Computed values

CoNiB(010) surface [Fdd2, No. 43], 4.6 Å film; PET-OMat-S (machine-learned potential); surface energy σ: 2.31 J m⁻²
PdCu5Zn6(010) surface [Cmmm, No. 65], 11.4 Å film; DFT-r2SCAN; surface energy σ: 1.51 J m⁻²
Ta5Rh(010) surface [Cmmm, No. 65], 6.8 Å film; DFT-r2SCAN; surface energy σ: 3.00 J m⁻²
YNbIr2Sb2(100) surface [Pmn21, No. 31], 8.9 Å film; rVV10 (remark: doubtful: it includes the strain energy of another functional's geometry); surface energy σ: 1.57 J m⁻²
NiGe(001) surface [P4/nmm, No. 129], 9.6 Å film; DFT-r2SCAN; surface energy σ: 1.37 J m⁻²
Ti4TaAl5(101) surface [P4/mmm, No. 123], 8.3 Å film; DFT-PBEsol; surface energy σ: 2.23 J m⁻²
gamma′-Ni3Al(311) surface, 6.4 Å film; HSEsol (remark: doubtful: it includes the strain energy of another functional's geometry); surface energy σ: 2.49 J m⁻²
Sc2SiTe [R-3m], (10-10) surface, 6.8 Å film; r2SCAN+SOC (remark: doubtful: it includes the strain energy of another functional's geometry); surface energy σ: 1.00 J m⁻²
BaMgAu2Zn2(10-10) surface [P-3m1, No. 164], 11.7 Å film; DFT-r2SCAN; surface energy σ: 1.00 J m⁻²
double perovskite Sr2YSbO6(010) surface, 11.7 Å film; r2SCAN+SOC (remark: doubtful: it includes the strain energy of another functional's geometry); surface energy σ: 1.39 J m⁻²
TaPd2Zn(110) surface [P4/mmm, No. 123], 6.0 Å film; DFT-PBEsol; surface energy σ: 2.14 J m⁻²
La3Bi2Te(001) surface [Immm, No. 71], 13.8 Å film; DFT-r2SCAN; surface energy σ: 1.03 J m⁻²
Ba2Sr2Zn(001) surface [I4/mmm, No. 139], 13.4 Å film; DFT-r2SCAN; surface energy σ: 0.39 J m⁻²
SnGe2Se2Te(110) surface [Cmc21, No. 36], 5.7 Å film; DFT-PBEsol; surface energy σ: 0.16 J m⁻²
PdNi2Ge2 [Pm], (010) surface, 12.9 Å film; vdW-DF3-opt2 (remark: doubtful: it includes the strain energy of another functional's geometry); surface energy σ: 1.58 J m⁻²
HgGaSbTe(11-20) surface [R3m, No. 160], 4.4 Å film; DFT (LDA) (remark: doubtful: it includes the strain energy of another functional's geometry); surface energy σ: 0.35 J m⁻²